Simulation summary

trigonal Pt₃TeSSe₄ in P3, No. 143, neutral Pt on the Se site (PtSe) (site 2 of 2), 27-atom cell
functional: rMS-RPBEl
mean density of states in a window of roughly ±0.4 eV centred on EF: 0.232 states/eV per atom

monoclinic Ti₃Nb₃Ta₂C₆ in Pm, No. 6
functional: HSE06
mean density of states in a window of roughly ±0.4 eV centred on EF: 0.311 states/eV per atom
ΔH_mix relative to Ti₃TaC₃ (Cmcm) and Nb₃TaC₃ (Cmcm): -12.61 meV/atom

orthorhombic NbRuCoNi in Pmmm, No. 47, neutral Co vacancy (VCo), 32-atom cell
functional: PBEsol
mean density of states in a window of roughly ±0.4 eV centred on EF: 0.934 states/eV per atom
DOS spin polarization near EF: -8.09 %
net spin magnetisation per cell: 4.951 Bohr magnetons
largest on-site spin moment: 0.670 Bohr magnetons

Zr₃AlC₂ MAX phase, In-on-Al substitution (InAl), 1 in 6
functional: GAM
mean density of states in a window of roughly ±0.4 eV centred on EF: 0.297 states/eV per atom